Calculated properties

With r2SCAN, we obtain for Al₄CSO₃ [#36] a maximum zone-centre vibrational frequency of the computational cell of 850.6 1/cm and a ΔE_mix vs. Cmc21 Al₄CO₄ and Cmc21 Al₄CS₄ of -23.41 meV per atom. Calculations on Hf2GeN4 [I-42d] (-1.2% uniaxial strain along [001]) with PBEsol yield a lowest Γ-point phonon frequency excluding acoustic modes (imaginary reported as negative) of 79.28 1/cm, an ε∞ (isotropic average) of 7.836, a directionally averaged long-wavelength refractive index of 2.799 and a signed birefringence (nε − nω) of 0.104. With r2SCAN, we obtain for B₃P₂Sb [#44] (under 6 GPa) a lowest Γ-point phonon frequency excluding acoustic modes (imaginary reported as negative) of 183.6 1/cm, a κl,avg (300 K) of 175.7 W/m·K and an average lattice thermal conductivity of the isotopically pure crystal at 300 K of 197.7 W/m·K. With PET-OMat-S (machine-learned potential), we obtain for HfTiGe4 [Amm2] (+1.2% biaxial strain in the (001) plane) an average volume per atom of 17.5 A^3/atom.